Simulation summary

[HSE06+D3] MgAl2Se4 [R-3m] (remark: without LO-TO splitting): highest phonon wavenumber at q = 0 (without LO–TO splitting) = 486 cm-1
[M11-L] Hf2TiN2 [R3m]: calculated energy gap = 0.0 eV
[r²SCAN] ZrTiTa4Mo6 [C2/m], at 5 GPa: calculated energy gap = 0.0 eV
[PBEsol] In3BAs3Sb [Pmm2]: v_t (polycrystal) = 2.031 km/s, Debye temperature from elastic wave velocities = 231.2 K